Calculated properties

Crystal, Symmetry, System, Theory, Remark, Result
BaPb2F5I, "P4/nmm, No. 129", -, HISS, -, calculated smallest direct gap 4.492 eV
Pd2Co3NiSn8, "P1, No. 1", -, hybrid DFT (HSE06), -, volume 18.3 Å³ per atom
MgPt4NiPd3, Fmm2, -, MACE-MPA-0 (machine-learned potential), -, formation energy -0.24 eV per atom
ScSbO4 (0 0 1), "P21/c, No. 14", 5.3 Å film, DFT (r2SCAN), -, electron affinity 4.40 eV
indium orthovanadate-I, -, "substitutional Hg impurity at the In site (site 1 of 2), 1 in 4", EV93, -, net spin moment of the cell 0.988 μB; largest spin moment on one atom 0.151 μB
Rb4Mg4Bi3As, "I4mm, No. 107", -, PET-OMat-S (machine-learned potential), -, shear modulus (Hill average) 11.93 GPa; Young's modulus (Hill average) 29.15 GPa; highest zone-centre vibration of the computed cell 248.4 cm⁻¹; energy of mixing from RbMgAs and RbMgBi in the P4/nmm structure 12.33 meV/atom; Poisson's ratio (Hill average) 0.222; longitudinal speed of sound in a polycrystal 2.739 km/s
In2AlSb3, "Cmc21, No. 36", -, DFT (LDA), doubtful: it includes the strain energy of another functional's geometry, formation energy 0.01 eV per atom
SnSeO5, "C2/c, No. 15", -, DFT-PBEsol, doubtful, hole mass (harmonic mean over directions) 2.800 m_e
Zn4SeTe2S, "Cm, No. 8", -, DFT-PBEsol, -, density 5.374 g/cm³; mean distance to the nearest neighbour 2.441 Å; lattice constant a 15.16 Å; lattice constant b 4.096 Å; lattice constant c 7.053 Å; β of the conventional cell 117.7 °
GST-124, "Pbam, No. 55", "nanosheet, 1 layer", r²SCAN+rVV10, -, mean distance to the nearest neighbour 2.824 Å; height between the outermost atoms 5.640 Å; lattice constant a 4.128 Å; lattice constant b 8.032 Å
Sn5Si7, "Pmm2, No. 25", "neutral Si vacancy (site 5 of 7), 24-atom cell, Sn-rich", mBEEF, doubtful: it includes the strain energy of another functional's geometry, formation energy 2.91 eV
CoNi2Te2 (0 1 0), "Ibam, No. 72", 10.4 Å film, DFT (r2SCAN), -, mean distance to the nearest neighbour 2.482 Å; distance between the film's outermost nuclei 8.399 Å; shortest distance between two atoms 2.461 Å